DFT results

HSE06-D3(BJ)//r2SCAN+rVV10 gives the reaction Si-H* + Ru(tmm)(CO)3 → Si-Ru(CO)3(tmm·H)* (Ru(tmm)(CO)3 = tricarbonyl(trimethylenemethane)ruthenium) at a full inhibitor layer of butanethiol (bound by BuSH + NH2* → C4H9S* + NH3; 3.4 per nm²) on 2×1 reconstruction of Si(100) with one NH2 and one H coadsorbed on each dimer and NH2 at the same end of every dimer in a row (1.18 nm² supercell) (remark: not checked against measurements) a reaction energy with the products still adsorbed, referenced to the separated reactants of 0.18 eV.
transition-state theory on r2SCAN+rVV10 predicts that the reaction O-H* + AlMe2(OiPr) → O-AlMe2* + iPrOH (AlMe2(OiPr) = isopropoxodimethylaluminium) at a full inhibitor layer of (dimethylamino)trimethylsilane (bound by SiMe3(NMe2) + H* → SiC3H9* + C2H7N; 2.7 per nm²) on amorphous Al2O3 with 7.2 OH per nm² (1.11 nm² cell, gas at 10 Pa) (remark: not checked against measurements; one patch of a glass that a learned potential made; the slab has a lower form; the top may be a constrained point on the way into the layer; with estimated vibrations) has a log10(net TOF / s⁻¹) at 150 °C, without competing reactions of -1.4, a log10(net TOF / s⁻¹) at 250 °C, without competing reactions of -2.0 and a log10(net TOF / s⁻¹) at 350 °C, without competing reactions of -2.4.
transition-state theory on optB88-vdW//r2SCAN+rVV10 gives the reaction [C2H5O]* + MoCl5 → Cl* + [C2H5O]MoCl4 at a full inhibitor layer of ethanol (bound by EtOH → C2H5O* + H*; 5.1 per nm²) on bare C54 TiSi2(001) surface (cell footprint 1.57 nm², gas pressure set to 10 Pa) (remark: not checked against measurements; an unconfirmed saddle; the adsorbed precursor is ionized, so this holds only at about one per cell; the separated products may be too high; the slab has a lower form; with estimated vibrations) a log10(net TOF / s⁻¹) at 250 °C, without competing reactions of 2.4, a log10(net TOF / s⁻¹) at 400 °C, without competing reactions of 1.5 and a log10(net TOF / s⁻¹) at 550 °C, without competing reactions of 0.8.
transition-state theory on rev-vdW-DF2//r2SCAN+rVV10 gives the reaction Ru(dmbd)(CO)3 → C9H9O3Ru* + H* (by C-H scission, on the surface's metal atoms; Ru(dmbd)(CO)3 = tricarbonyl(2,3-dimethylbutadiene)ruthenium) on bare cubic TaN(100), distorted (cell footprint 1.54 nm², gas pressure set to 10 Pa) (remark: this method missed its lab check on sticking probabilities; a structure isn't fully relaxed; assumes that the H is carried off; includes a rearrangement of the surface; its electronic state is in doubt; other bonds change too; the adsorbed molecule has a nearly broken bond; the ideal slab's distortion is peculiar to this cell; with estimated vibrations) a log10(net TOF / s⁻¹) at 150 °C, without competing reactions of 3.9, a log10(net TOF / s⁻¹) at 250 °C, without competing reactions of 4.1, a log10(net TOF / s⁻¹) at 350 °C, without competing reactions of 4.1 and a log10(net TOF / s⁻¹) at 450 °C, without competing reactions of 4.1.
transition-state theory on rev-vdW-DF2//r2SCAN+rVV10 gives the reaction Hf(NMe2)4 → HfC8H24N4(H)* (in which the surface's O-H bond parts, with what it took from the surface in brackets; Hf(NMe2)4 = tetrakis(dimethylamido)hafnium) at a full inhibitor layer of 1-octanethiol (bound by OctSH + OH* → C8H17S* + H2O; 4.2 per nm²), less one molecule per cell, on amorphous HfO2 film surface with an areal OH density of 6.7/nm² (cell footprint 1.19 nm², gas pressure set to 10 Pa) (remark: not checked against measurements; from a constrained structure, not a true saddle; one patch of a glass that a learned potential made; the top may be a constrained point on the way into the layer; with estimated vibrations) an Arrhenius activation energy Ea with the adsorbed state as initial state, T = 250 °C of 0.87 eV, a log10 of the surface reaction rate constant relative to the adsorbed state, k in s⁻¹, T = 250 °C of 1.5, a log10 of the rate constant of the reverse reaction in s⁻¹ at 250 °C of 2.0 and a lg(rf / s⁻¹) per site, reverse reaction excluded, T = 250 °C of -7.9.
transition-state theory on optB88-vdW//r2SCAN+rVV10 gives the reaction C8H18O3P* + H2 → OctPO3H2 + H* at a full inhibitor layer of octylphosphonic acid (bound by OctPO3H2 + OH* → PC8H18O3* + H2O; 4.1 per nm²) on amorphous SiO2 film surface with an areal OH density of 4.1/nm² (cell footprint 1.45 nm², gas pressure set to 10 Pa) (remark: r2SCAN+rVV10 missed its lab check on layers' densities and losses; one patch of a glass that a learned potential made; the reference surface relaxed to a lower form; the slab has a lower form) an Arrhenius activation energy Ea with the adsorbed state as initial state, T = 250 °C of 1.56 eV, a log10 of the surface reaction rate constant relative to the adsorbed state, k in s⁻¹, T = 250 °C of -3.7, a log10 of the rate constant of the reverse reaction in s⁻¹ at 250 °C of 6.3, a kB T² d ln k_des/dT for the gaseous product at 250 °C of 1.62 eV, a log10 of the desorption rate constant of the gaseous product in s⁻¹ at 250 °C of 5.9 and a log10 of the reactive uptake coefficient at 250 °C of -17.6.
optB88-vdW//r2SCAN+rVV10 gives the reaction O-H* + MoO2(acac)2 → O-MoO(OH)(acac)2* (MoO2(acac)2 = bis(acetylacetonato)dioxomolybdenum) on hydroxylated monoclinic ZrO2(-111), with 4.5 bridging OH per nm² (1.33 nm² cell) (remark: r2SCAN+rVV10 missed its lab check on barriers; crowded by its periodic images; includes a rearrangement of the surface) an energy barrier with respect to the adsorbed state of 1.35 eV.
optB88-vdW//r2SCAN+rVV10 predicts that the reaction [C4H9O3P]H* + HfCl4 → [C4H9O3P]HfCl3* + HCl at a full inhibitor layer of butylphosphonic acid (bound by BuPO3H2 → PC4H10O3* + ½ H2; 4.8 per nm²) on pristine Pt(111) (1.67 nm² supercell) (remark: not checked against measurements) has a reaction energy from the separated reactants to the separated products of -0.12 eV.
transition-state theory on optB88-vdW//r2SCAN+rVV10 predicts that the reaction AlMe2(OiPr) → AlC4H10O* + CH3* (AlMe2(OiPr) = isopropoxodimethylaluminium) at a full inhibitor layer of butanethiol (bound by BuSH → C4H9S* + ½ H2; 6.1 per nm²), less one molecule per cell, on pristine W(110) (cell footprint 1.48 nm², gas pressure set to 10 Pa) (remark: not checked against measurements; from a constrained structure, not a true saddle; the inhibitors move aside, over an unknown barrier; the reference layer relaxed to a lower form; the top may be a constrained point on the way into the layer; with estimated vibrations) has a log10 of the surface reaction rate constant relative to the adsorbed state, k in s⁻¹, T = 250 °C of -0.4.
transition-state theory on HSE06-D3(BJ)//r2SCAN+rVV10 gives the reaction O-H* + Mo(PhEt)2 → O-Mo(PhEt)(PhEt·H)* (Mo(PhEt)2 = bis(ethylbenzene)molybdenum) on amorphous WO3 with 4.1 OH per nm² (a model of tungsten's native oxide) (1.46 nm² cell, gas at 10 Pa) (remark: r2SCAN+rVV10 missed its lab check on sticking probabilities; a lower path may exist; a spin crossing wasn't calculated; an electron probably moves on adsorption; its electronic state is in doubt; one patch of a glass that a learned potential made; the adsorbed molecule is an ion; the path was followed in a higher electronic state; with estimated vibrations) a log10 of the surface reaction rate constant relative to the adsorbed state, k in s⁻¹, T = 250 °C of 3.1.
transition-state theory on rev-vdW-DF2//r2SCAN+rVV10 predicts that the reaction O-H* + HfCl4 → O-HfCl3* + HCl at a full inhibitor layer of aniline (bound by aniline + OH* → C6H6N* + H2O; 4.9 per nm²), less one molecule per cell, on ZnO(0001) (wurtzite, hydroxylated, bridging OH 5.6/nm²) (cell footprint 1.44 nm², gas pressure set to 10 Pa) (remark: not checked against measurements; from a constrained structure, not a true saddle; the polar slab has an unscreened field; the reference layer relaxed to a lower form; the true top may be higher; with estimated vibrations) has a log10 of the surface reaction rate constant relative to the adsorbed state, k in s⁻¹, T = 250 °C of -2.3.
transition-state theory on r2SCAN+rVV10 predicts that bis(ethylcyclopentadienyl)ruthenium adsorbed on a full inhibitor layer of acetone (bound by acetone → C3H5O* + ½ H2; 4.4 per nm²), less one molecule per cell, on pristine Ru(0001) (1.57 nm² supercell) (remark: not checked against measurements; with estimated vibrations) has an Arrhenius E_des for intact molecular desorption at 250 °C of 0.95 eV, a log10 of the prefactor of molecular desorption in s⁻¹ at 250 °C of 18.2, a log10(k_des/s⁻¹) for molecular desorption at 150 °C of 6.9, a log10(k_des/s⁻¹) for molecular desorption at 250 °C of 9.1 and a log10(k_des/s⁻¹) for molecular desorption at 350 °C of 10.5.
r2SCAN+rVV10 gives the reaction [C6H6N]* + AlCl3 → Cl* + [C6H6N]AlCl2 at a full inhibitor layer of aniline (bound by aniline → C6H6N* + ½ H2; 5.4 per nm²), less one molecule per cell, on pristine Cu(111) (1.48 nm² supercell) a Bader charge on the reacting Cu atom in the transition state of 0.10 e, a Bader charge on the reacting N atom in the transition state of -1.22 e, a Bader charge on the reacting Al atom in the transition state of 2.44 e and a Bader charge on the reacting Cl atom in the transition state of -0.78 e.
optB88-vdW//r2SCAN+rVV10 predicts that the reaction O-[C3H9Si]* + Hf(NMe2)4 → O-Hf(NMe2)3* + [C3H9Si]NMe2 (Hf(NMe2)4 = tetrakis(dimethylamido)hafnium) at a full inhibitor layer of (dimethylamino)trimethylsilane (bound by SiMe3(NMe2) + H* → SiC3H9* + C2H7N; 3.3 per nm²), less one molecule per cell, on Si0.5Ge0.5(100) surface with each dimer's Si bearing OH and its Ge bearing H, on alternate sides of the dimer row (1.22 nm² supercell) (remark: not checked against measurements; one random arrangement of the alloy) has a reaction energy with the products still adsorbed, referenced to the separated reactants of 0.27 eV and a reaction energy from the separated reactants to the separated products of -0.39 eV.
transition-state theory on rev-vdW-DF2//r2SCAN+rVV10 predicts that tetrakis(dimethylamido)hafnium adsorbed on a full inhibitor layer of butylphosphonic acid (bound by BuPO3H2 → PC4H10O3* + H*; 2.8 per nm²), less one molecule per cell, on (0001) surface of wurtzite CoO bearing 5.7 bridging OH groups per square nanometre, representing cobalt native oxide (cell footprint 1.40 nm², gas pressure set to 10 Pa) (remark: not checked against measurements; this method nearly closes the oxide's gap; with estimated vibrations) has a log10 θeq of the intact molecule at 250 °C, neglecting reactions of -8.9.
HSE06-D3(BJ)//r2SCAN+rVV10 gives H2 adsorbed on amorphous MoO3 with 4.1 OH per nm² (a model of molybdenum's native oxide), carrying the product of Ru(PhEt)(Et-chd) → Ru(PhEt)* + Et-chd (1.46 nm² supercell) (remark: not checked against measurements; a structure isn't fully relaxed; includes a rearrangement of the surface; its electronic state is in doubt; one patch of a glass that a learned potential made; the precursor's own reaction is doubtful) a molecular adsorption energy, E(surface + molecule) − E(surface) − E(molecule) of -0.78 eV.